First-principles data

With rev-vdW-DF2, we obtain for the reaction CF* → C* + F* on Cu(111) a C-F bond length in the transition state (breaking bond) of 2.08 Å, an abs(ν_imag) at the TS, rigid slab of 215 cm^-1, a net adsorbate charge at the transition state from Bader analysis of -1.05 e and a ΔZPE‡ (forward) of -0.05 eV.

Calculations on germanium in an interstitial position (Ge_i) in beta-Ga2O3 (ground-state configuration along the migration path) with r2SCAN meta-GGA (remark: a rival form or path lies close; not checked against measurements) yield a lowest eigenvalue of the elastic dipole tensor in charge state +2, with the Fermi level at the VBM (positive for lattice expansion) of 20.0 eV, an intermediate principal component of the defect elastic dipole in charge state +2, Fermi energy at the valence-band maximum, positive for a defect that expands the host of 20.7 eV and a largest elastic dipole eigenvalue at charge +2, Fermi energy at the valence-band maximum (positive if the lattice expands) of 23.5 eV.

Calculations on an F atom (bonded to Si, and to Ti of the surface; one of 2 alike) of intact adsorbed SiF4 on pristine (001) facet of C54-type TiSi2 (θ = 0.64 nm⁻²) with PBEsol ΔSCF on r2SCAN+rVV10 geometries (remark: not checked against measurements; the thin slab distorts; the surface is metastable, as it has a lower form; a bond of the surface opens) yield a BE(F 1s) + Φ(adsorbate-free surface) − BE(F 1s, F bonded to Si in SiF4 gas) of -4.93 eV.

Calculations on CH2CH adsorbed on Al/Ir-terminated IrAl(110) with r2SCAN+rVV10//rev-vdW-DF2 (remark: the same calculation in rev-vdW-DF2 missed its lab check) yield a formation energy ΔEf with respect to gaseous CH4 and H2 of 1.76 eV.

Calculations on a substitutional fluorine impurity at the oxygen site (F_O) in monoclinic ZrO2 (charge 0, spin 1/2, on the O site with 3 Zr at a mean 2.09 Å, about C1 symmetry, nucleus: Zr with 6 O at 2.09 to 2.29 Å and 1 F at 2.22 Å, with the most spin) with PBEsol on HSE06 geometries (remark: hardly checked against measurements for such a metal; the orbital term is left out, and may be large; the isotropic part lacks core polarization) yield a Zr-91 spin-dipolar hyperfine constant A_dip (A∥ = A_iso + 2A_dip) of -8.58 MHz.

With PBE0-D3(BJ), we obtain for the gas-phase reaction PH2(OiPr) → PH + iPrOH (remark: not checked against measurements) a ΔrH(298 K) of 212.6 kJ/mol and a reaction entropy ΔSr (298 K, 1 bar) of 154 J/(mol K).

Calculations on a Br atom (bonded to Br) of intact adsorbed Br2 on NH2- and NH-covered beta-phase Si3N4(0001) (6.0 and 6.0 per nm², respectively) (θ = 0.67 nm⁻²) with HSE06 ΔSCF on r2SCAN+rVV10 geometries (remark: its lab check passed, but had no case like this; less sure, as electrons probably drifted into a level that the hole pulls down) yield a Br 3d5/2 core-level binding energy (CLBE, from the surface's pre-adsorption vacuum level, aligned to one measured peak) of 72.78 eV.

Calculations on nitrogen in an interstitial position (N_i) in monoclinic InGaZnO4 (space group P2/m, #10) (Ga and Zn ordered in rows, charge +2, C1 symmetry, local vibrational mode: the 3rd highest of 3 found about its light atoms, mostly of atoms other than the defect's N) with r2SCAN meta-GGA (remark: further local modes may be missing) yield a fraction of the mode's kinetic energy on one O atom 1.37 Å from the defect N atom of 0.45, a fraction of the mode's kinetic energy on one O atom 1.34 Å from the defect N atom of 0.37 and a fraction of the mode's kinetic energy localized on the defect's N atom of 0.04.

Calculations on a pair of neutral Al and Mo atoms in vacuum (state: lowest found, energy reference: free atoms) with scalar-relativistic Hartree-Fock (remark: not checked against measurements) yield an interaction energy at a separation of 1.8 Å of 5.427 eV, an interaction energy at a separation of 2 Å of 2.599 eV, an interaction energy at a separation of 2.2 Å of 1.122 eV and an interaction energy at a separation of 2.4 Å of 0.384 eV.

With HSE06 hybrid DFT, we obtain for the oxygen–fluorine complex (O_N–F_i) in wurtzite GaN (charge +1, spin 1/2, about C1 symmetry, nucleus: N with 3 Ga at 1.89 to 1.95 Å, with the most spin) (remark: this charge is never the stable one) a ¹⁴N isotropic hyperfine coupling constant of 32.3 MHz, a dipolar hyperfine coupling T of ¹⁴N (A∥ = A_iso + 2T) of 39.2 MHz, an e²Qq/h (¹⁴N) of 4.12 MHz, a ηQ of 0.03, a net spin within the atom's Voronoi cell of 0.815 electrons and a net s-electron spin within the atom's projector augmented-wave sphere of 0.022 electrons.

With r2SCAN meta-GGA, we obtain for a Ga atom (bonded to 5 O; 3.61 Å from the defect) at an O vacancy (charge 0; the missing O was bonded to 1 In, 1 Ga and 1 Zn; nearest metals Ga at 1.6 Å, Zn at 1.6 Å, In at 2.0 Å, In at 3.5 Å and Ga at 3.6 Å) in In-Ga-Zn oxide (amorphous, 2:1:2 metal atomic ratio) (remark: such values missed their lab check; a learned potential made the glass) a NQCC C_Q for Ga-71 of 12.9 MHz and an asymmetry parameter η of the electric field gradient tensor of 0.72.

Calculations on a surface Si atom (bonded to O and 2 C, and to C of the adsorbate; 1.4 Å below the adsorbate-free surface's top heavy atom) beside reacted 3-hexyne (turned into C7H13 (with CH3 from the slab, on Si)) on α-cristobalite SiO2(101) with OSiMe3 and OH coverages of 2.4 and 2.4 nm⁻² (θ = 0.61 nm⁻²) with r2SCAN+rVV10 (remark: one of several forms of this termination; other products may be lower) yield an internuclear distance of the silicon-oxygen bond of 1.68 Å, a length of the shortest silicon–carbon bond of 1.87 Å, a largest bonded Si–C distance of 1.88 Å and a Si–C(ads) bond length of 1.87 Å.

With HSE06 on r2SCAN geometries, we obtain for a Zn atom (bonded to 4 O at 1.89 to 2.07 Å) in In-Ga-Zn oxide (amorphous, 1:3:2 metal atomic ratio) (non-defective cell, melt-quench realization 1) (remark: such values missed their lab check; a learned potential made the glass) a ⁶⁷Zn C_Q of 22.5 MHz.

Calculations on hydrolysis of Si(OH)3–N(CH3)2 (a cluster mimicking SiCN) at the Si–N bond promoted by H3PO4(aq) (associative attack at 1 molar etchant, with 3 more water molecules included explicitly) with PBE0-D3(BJ)/SMD//B3LYP-D4 (remark: this method missed its lab check; the change with temperature is unreliable; ωB97M-V's Si-N barriers are far below those from measured etch rates) yield a log10 of the per-bond transition state theory rate in s⁻¹ at 80 °C in 1 M etchant of 8.6 and a log10 of the per-bond transition state theory rate in s⁻¹ at 160 °C in 1 M etchant of 9.3.

With transition-state theory with Eckart tunneling on PBE0-D3(BJ)//ωB97X-D3(BJ), we obtain for the formation of Si(CH3)3 and H2 from SiH(CH3)3 and a free H atom via gas-phase abstraction (remark: a lower saddle may exist) a log10 of the high-pressure-limit rate constant (cm³ molecule⁻¹ s⁻¹) at 100 °C of -10.3, a log10 of the high-pressure-limit rate constant (cm³ molecule⁻¹ s⁻¹) at 200 °C of -10.2, a log10 of the high-pressure-limit rate constant (cm³ molecule⁻¹ s⁻¹) at 300 °C of -10.2 and a log10 of the high-pressure-limit rate constant (cm³ molecule⁻¹ s⁻¹) at 400 °C of -10.1.

Calculations on MoCl5 adsorbed on a full inhibitor layer of pyrrole (bound by pyrrole + OH* → C4H4N* + H2O; 2.7 per nm²) on a-Al2O3 with a surface OH coverage of 7.2 per nm² (in-plane cell area 1.11 nm², pressure of the gas 10 Pa) with transition-state theory on r2SCAN+rVV10 (remark: not checked against measurements; one patch of a glass that a learned potential made; the slab has a lower form; with estimated vibrations) yield a log10 of the equilibrium fractional coverage of the molecular (non-dissociated) precursor state at 400 °C, ignoring its reactions of -4.8.

Calculations on the reaction RhCp(CO)2* → Rh(cyclo[CCHCHCHCH])(CO)2* + H* on Rh(111) precovered with 1.3 (Cp) per nm² (slab area 1.57 × 10⁻¹⁴ cm² per cell) with optB88-vdW//rev-vdW-DF2 (remark: the same calculation in rev-vdW-DF2 missed its lab check on clean surfaces' barriers; the barrier may be too high, as the path starts above the reactants' lowest state; the clean surface's value is doubtful) yield a difference in gas-referenced transition-state energy between the covered and clean surfaces (covered − clean) of 0.00 eV.

With r2SCAN meta-GGA, we obtain for O vacancy near the amorphous Hf0.5Zr0.5O2/amorphous SiO2 interface (at a depth of 0.3 Å in amorphous Hf0.5Zr0.5O2 from interface 1, with 1 Si and 1 Zr nearest neighbors) (remark: one site in one model; a metastable level in HSE06; a lower structure may be missing; the same calculation in HSE06 missed its lab check) an ε(+2/+1) − E_VBM, a-Hf0.5Zr0.5O2 of 3.22 eV.

Calculations on the initial uptake of tetrakis(ethylmethylamido)hafnium with no inhibitor on bare Cu(111) vs. methylated a-SiO2 as a SiOCH model (2.8 nm⁻² Si-CH3, 1.4 nm⁻² OH) (gas-phase precursor at a pressure of 10 Pa) with transition-state theory on r2SCAN+rVV10 (no better than guessing on published processes) (remark: this method missed its lab check on sticking probabilities; first steps on ideal surfaces, not a film's selectivity; one patch of a glass that a learned potential made; the slab may have a lower form; this approach missed its lab check on selectivity; uptake on Cu(111) may be too high; uptake on SiOCH may be too high) yield a log10 of the relative uptake rate on Cu(111) versus SiOCH at 150 °C of 0.0, a log10 of the relative uptake rate on Cu(111) versus SiOCH at 250 °C of 0.0 and a log10 of the relative uptake rate on Cu(111) versus SiOCH at 350 °C of 0.0.

With rev-vdW-DF2, we obtain for cyclo[CH2CH2CH2CH2CH2] adsorbed on Al-terminated γ-TiAl(110) (remark: this method missed its lab check on binding energies) an adsorption Gibbs free energy ΔG_ads(T, p) at T = 200 °C and p = 10 Pa, harmonic approximation of 0.76 eV, an adsorption Gibbs free energy ΔG_ads(T, p) at T = 300 °C and p = 10 Pa, harmonic approximation of 0.98 eV and an adsorption Gibbs free energy ΔG_ads(T, p) at T = 400 °C and p = 10 Pa, harmonic approximation of 1.20 eV.

Calculations on Al-terminated θ-CuAl2(001) with subsurface interstitial F (least tightly bound of 4 adsorbed F per cell (5.5 per nm²), incorporated at its most favorable site up to 2.15 Å into the slab, with the others kept on the surface) with RPBE on rescaled rev-vdW-DF2 geometries (remark: the same calculation in rev-vdW-DF2 missed its lab check on pure metals) yield a ΔE vs. F(ads) of 1.53 eV.

With r2SCAN+rVV10, we obtain for the band of the Ge-H stretch of GeH bonded to three Si (one mode per cell) at the reacting site before the step I* + H* → HI(g) (at facing atoms of two dimer rows (Si-I and Ge-H)) on otherwise H-covered Si(001)-2×1 (2.4 nm² cell) a harmonic wavenumber of 2085 cm^-1, a Morse-estimated fundamental ν01 of 2005 cm^-1 and a harmonic freq. (deuterated, H → D) of 1484 cm^-1.

With LAK on r2SCAN geometries, we obtain for a Zn atom (bonded to 5 O; to 4 O without the defect; 3.60 Å from the defect) at an O vacancy holding one H (charge -1; as H on metal; the missing O was bonded to 3 In and 1 Zn; nearest metals In at 2.0 Å, In at 2.1 Å, Zn at 2.3 Å, In at 2.5 Å and Zn at 3.3 Å) in In-Ga-Zn oxide (amorphous, 2:1:1 metal atomic ratio) (remark: such values missed their lab check; a learned potential made the glass; it may ionize in a larger cell; metals trap two of the electrons, and in HSE06 such forms are almost never as stable as charge +1; includes a lasting rearrangement of the glass) a ⁶⁷Zn C_Q of 21.3 MHz.

With HSE06 on r2SCAN geometries, we obtain for heavily iodine-doped ZnO (P63mc, 2.78% of the oxygen replaced, 1.2×10²¹ dopant atoms/cm³) (neutral dopants in a periodic supercell, undoped r2SCAN lattice parameters, without SOC) (remark: this method missed its lab check) a calculated doping-induced band gap change between the host-like band edges of -0.151 eV.